DFT results

AuBiCuSn (P3m1, No. 156) | PET-OMat-S (machine-learned potential) | GH 15.33 GPa | Young's modulus (Voigt–Reuss–Hill average) 42.85 GPa | elastic constant C11 86.71 GPa | elastic constant C12 64.83 GPa | elastic constant C13 54.22 GPa | elastic constant C33 108.5 GPa
O6PbRu2Sr (I-42m, No. 121), biaxially strained by -1% in the (110) plane | WC | net magnetization 0.26 μB per atom
C4GeSnTa4 (P3m1, No. 156) | r2SCAN | calculated density 10.06 g cm⁻³ | ⟨dNN⟩ 2.144 angstrom | unit cell dimension a 3.547 angstrom | cell parameter along the c axis 14.59 angstrom | avg. 1NN shell distance (Ta site) 2.095 angstrom
AlB2-type MgB2 (P6/mmm) | MS2 | frequency of the lowest Γ-point optical mode (negative values denote imaginary frequencies) 344.9 cm-1
MoW3S2Se6, sheet, +2% biaxial strain in its plane | r2SCAN+rVV10 | harmonic average of the effective mass of holes over crystal directions 2.386 mₑ | strain-induced change in total energy 11.95 meV/atom | average in-plane stress σ2D (+ tensile, − compressive) 3.041 N/m
Ca4Cr3O10 (I4/mmm) | PBE+U | net magnetization 0.35 μB per atom
Ga2N5Sc3 (I4/mmm, No. 139), biaxially strained by +2% in the (100) plane | PBEsol | strain-induced change in total energy 12.07 meV/atom | average in-plane normal stress (+ tensile, − compressive) 9.112 GPa
AlN2Y (R-3m, No. 166) | AM05 | bulk modulus 195 GPa